First-principles data

Q: What does transition-state theory with Eckart tunneling on ωB97M-V//ωB97X-D3(BJ) give for the gas-phase reaction HfI4 + Si(OH)3(Si(OH)3) → Hf(Si(OH)3)I3 + SiI(OH)3 (second reactant: a molecular model of an oxygen vacancy, which is an Si-Si bond; surface modeled: silica) (remark: not checked against measurements; the pair has a much lower bound form, so the molecule may stay on the site instead; another of the model's groups binds in the highest saddle, which may lie too low)?
A: The log10 of the ratio of reaction rate to collision rate at 100 °C in the high-pressure limit is -13.5, the log10 of the ratio of reaction rate to collision rate at 200 °C in the high-pressure limit is -12.1, the log10 of the ratio of reaction rate to collision rate at 300 °C in the high-pressure limit is -11.2 and the log10 of the ratio of reaction rate to collision rate at 400 °C in the high-pressure limit is -10.5.